First-principles data

AlEt3 adsorbed on hydroxylated wurtzite ZnO(0001), with 5.6 bridging OH per nm², coverage 0.92 per nm², intact / r²SCAN+rVV10 (remark: not checked against measurements; the slab has an unscreened polarization field; counts from the monomer, though the vapour can be largely dimers; at best metastable, as a reacted form is lower in r2SCAN+rVV10; a bond of the surface opens) / adsorbate binding energy E$_{b}$ (more negative = stronger binding) -2.74 eV
Ru(PhEt)(chd) adsorbed on Ru(10-15) precovered with 5.9 O per nm², 1.69 nm² cell, PhEt: ethylbenzene, chd: 1,3-cyclohexadiene / r²SCAN+rVV10//rev-vdW-DF2 (remark: the same calculation in rev-vdW-DF2 missed its lab check on clean surfaces; a bond is so stretched that an adsorbate may be little more than its pieces; the layer rearranges into a higher form than its reference, and a lower one may exist; the search may have missed a lower arrangement of the layer) / adsorption energy ΔE$_{ads}$ (exothermic negative) -3.80 eV
adsorbed CH$_{3}$C(CH$_{2}$)NH$_{2}$ on Co/Si-terminated CoSi$_{2}$(110) / rev-vdW-DF2 (remark: this method missed its lab check) / adsorption energy ΔE$_{ads}$ (exothermic negative) -1.67 eV / formation energy (gas-phase references: CH$_{4}$, NH$_{3}$, H$_{2}$) 1.57 eV
AlH(CH$_{3}$)$_{2}$_ad on the NiAl(110) facet terminated by both Al and Ni and already bearing PF$_{3}$ at a surface density of 3.2 nm⁻², 0.94 nm² cell / rev-vdW-DF2 (remark: this method missed its lab check on clean surfaces) / adsorption energy ΔE$_{ads}$ (exothermic negative) -1.61 eV / shift in adsorption energy vs. the clean surface (positive if weaker) 0.17 eV
CH$_{3}$NCH$_{2}$ adsorbed on Al-terminated Al$_{3}$Ta(110) precovered with 8.6 O per nm², 1.4 nm² cell / r²SCAN+rVV10//rev-vdW-DF2 (remark: the same calculation in rev-vdW-DF2 missed its lab check on clean surfaces; the surface itself rearranges; the layer has a lower arrangement that the search missed; the search may have missed a lower arrangement of the layer) / adsorption energy ΔE$_{ads}$ (exothermic negative) -2.19 eV
HCl adsorbate on Al/Cu-terminated θ-phase CuAl$_{2}$(101) / r²SCAN+rVV10//rev-vdW-DF2 (remark: the same calculation in rev-vdW-DF2 missed its lab check) / adsorption energy ΔE$_{ads}$ (exothermic negative) -0.25 eV
CH3OH adsorbed on Mo(110) precovered with 5.3 I per nm², 1.12 nm² cell / r²SCAN+rVV10//rev-vdW-DF2 (remark: the same calculation in rev-vdW-DF2 missed its lab check on clean surfaces; the layer rearranges into a higher form than its reference, and a lower one may exist) / adsorption energy ΔE$_{ads}$ (exothermic negative) -0.87 eV / shift in adsorption energy vs. the clean surface (positive if weaker) 0.10 eV
BCl$_{3}$ on Ge(100)(2×1) with a single SH and a single H on each dimer, the SH groups aligned on one side of the row, coverage 0.78 per nm², intact / HSE06-D3//r²SCAN+rVV10 (remark: not checked against measurements) / adsorbate binding energy E$_{b}$ (more negative = stronger binding) -0.76 eV
SiHCl$_{3}$ on unpassivated, bare Ti(0001), coverage 0.84 per nm², intact / r²SCAN+rVV10 (remark: this method missed its lab check; the slab's magnetism is unchecked; the slab's magnetism is probably much exaggerated; at best metastable, as a reacted form is lower in r2SCAN+rVV10) / adsorbate binding energy E$_{b}$ (more negative = stronger binding) -0.48 eV
N$_{2}$H$_{4}$ adsorbate on a clean GaAs(110) substrate, coverage 0.74 per nm², intact / rev-vdW-DF2//r²SCAN+rVV10 (remark: the same calculation in r2SCAN+rVV10 missed its lab check) / adsorbate binding energy E$_{b}$ (more negative = stronger binding) -1.25 eV
Ti(OiPr)4 adsorbed on bare β-Si3N4(0001), coverage 0.67 per nm², intact / HSE06-D3//r²SCAN+rVV10 (remark: not checked against measurements; the surface is metastable, as it has a lower form) / adsorbate binding energy E$_{b}$ (more negative = stronger binding) -6.53 eV
Ti(N(CH3)2)2Cl2 adsorbed on Al-terminated Al3Ti(110) precovered with 5.0 C2H5 per nm², 1.4 nm² cell / optB88-vdW//rev-vdW-DF2 (remark: the same calculation in rev-vdW-DF2 missed its lab check on clean surfaces) / adsorption energy ΔE$_{ads}$ (exothermic negative) -0.74 eV
RuO$_{4}$/GaN(0001) with OH and H$_{2}$O on the top-layer Ga atoms in a 3:1 ratio, coverage 0.95 per nm², intact / r²SCAN+rVV10 (remark: not checked against measurements; the slab has an unscreened polarization field; the surface is metastable, as it has a lower form) / adsorbate binding energy E$_{b}$ (more negative = stronger binding) -0.47 eV
RhF$_{6}$ adsorbed on the mixed aluminum/rhodium-terminated (110) face of RhAl already covered with 9.9 fluorine atoms per square nanometer, 1.01 nm² cell / optB88-vdW//rev-vdW-DF2 (remark: the same calculation in rev-vdW-DF2 missed its lab check on clean surfaces; the surface itself rearranges; the layer rearranges into a lower form than its reference; an adsorbed state may be short-lived; it may split as it lands; the layer has a lower arrangement that the search missed; the search may have missed a lower arrangement of the layer; may include a further rebuilding of the surface) / adsorption energy ΔE$_{ads}$ (exothermic negative) -7.54 eV
Cl adatom on Co/Si-terminated CoSi(100) at an initial Si adatom coverage of 13.7 nm⁻², 1.17 nm² cell / r²SCAN+rVV10//rev-vdW-DF2 (remark: the same calculation in rev-vdW-DF2 missed its lab check on clean surfaces; the slab's lower magnetic state isn't used) / adsorption energy ΔE$_{ads}$ (exothermic negative) -3.76 eV / shift in adsorption energy vs. the clean surface (positive if weaker) -0.21 eV
SiF2(CH3)2 adsorbed on Pt(111) / optB88-vdW//rev-vdW-DF2 (remark: the same calculation in rev-vdW-DF2 missed its lab check) / adsorption energy ΔE$_{ads}$ (exothermic negative) -0.51 eV / ΔE$_{form}$ (ref. CH$_{4}$(g), SiH$_{4}$(g), HF(g), H$_{2}$(g)) -2.95 eV
Zr(NMe2)4 adsorbed on a free monolayer of WSe2, coverage 0.66 per nm², intact / rev-vdW-DF2//r²SCAN+rVV10 (remark: not checked against measurements) / adsorbate binding energy E$_{b}$ (more negative = stronger binding) -0.66 eV
CH3 adsorbed on Si-terminated tetragonal MoSi2(112) precovered with 6.5 CH3 per nm², 1.24 nm² cell / optB88-vdW//rev-vdW-DF2 (remark: the same calculation in rev-vdW-DF2 missed its lab check on clean surfaces; the surface itself rearranges; the layer rearranges into a higher form than its reference, and a lower one may exist; the layer has a lower arrangement that the search missed; may include a further rebuilding of the surface) / adsorption energy ΔE$_{ads}$ (exothermic negative) -1.46 eV / shift in adsorption energy vs. the clean surface (positive if weaker) 1.36 eV
cyclo[C(CCH2)CHCHCHCH] adsorbed on Ru/Si-terminated CsCl-type RuSi(110) precovered with 14.4 Si per nm², 0.97 nm² cell / RPBE//rev-vdW-DF2 (remark: the same calculation in rev-vdW-DF2 missed its lab check on clean surfaces) / adsorption energy ΔE$_{ads}$ (exothermic negative) -0.80 eV / shift in adsorption energy vs. the clean surface (positive if weaker) -0.18 eV
N2 adsorbed on Ir(111) precovered with 2.9 PF3 per nm², 1.03 nm² cell / r²SCAN+rVV10//rev-vdW-DF2 (remark: the same calculation in rev-vdW-DF2 missed its lab check on clean surfaces) / adsorption energy ΔE$_{ads}$ (exothermic negative) -0.75 eV / shift in adsorption energy vs. the clean surface (positive if weaker) 0.02 eV
CF$_{3}$ on amorphous Al$_{2}$O$_{3}$ with 7.2 OH/nm², coverage 0.90 per nm², intact / RPBE-D3//r²SCAN+rVV10 (remark: not checked against measurements; one small patch, and a learned potential made the glass; the surface is metastable, as it has a lower form) / adsorbate binding energy E$_{b}$ (more negative = stronger binding) -0.22 eV
aniline adsorbed on bare Ni(100), coverage 1.04 per nm², intact / r²SCAN+rVV10 (remark: this method missed its lab check) / adsorbate binding energy E$_{b}$ (more negative = stronger binding) -3.18 eV
Mo(CO)6 on chlorinated monoclinic HfO2(-111) with 2.3 terminal and 6.9 bridging Cl per nm², coverage 0.76 per nm², intact / ωB97M-V//r²SCAN+rVV10 (remark: not checked against measurements) / adsorbate binding energy E$_{b}$ (more negative = stronger binding) -0.54 eV
HI adsorbed on the mixed nickel/silicon-terminated (111) face of NiSi already covered with 6.0 iodine atoms per square nanometer, 1.16 nm² cell / r²SCAN+rVV10//rev-vdW-DF2 (remark: the same calculation in rev-vdW-DF2 missed its lab check on clean surfaces; an adsorbed state may be short-lived) / adsorption energy ΔE$_{ads}$ (exothermic negative) -0.31 eV / shift in adsorption energy vs. the clean surface (positive if weaker) 0.10 eV